DFT results

1. CoGaO4Rh [P4_122, No. 91]: r2SCAN+U bulk modulus 198 GPa